Calculated properties

Within PET-OMat-S (machine-learned potential), tetragonal AlZn2CuTe4 (I-42m) is found to have an arithmetic mean of the Voigt and Reuss shear moduli of 22.22 GPa, a Young's modulus (Voigt–Reuss–Hill average) of 57.58 GPa, an elastic stiffness c11 of 65.71 GPa, an elastic stiffness c12 of 37.11 GPa, an elastic stiffness c13 of 37.98 GPa and an elastic stiffness c33 of 64.63 GPa.

moganite (SiO2) (C2/c) (+1.5% biaxial strain in the (010) plane) was studied in HSE, where its theoretical bandgap energy equals 7.65 eV. When unstrained SiO2 (phase not stated) is measured, the band gap is 9.1 eV (298 K).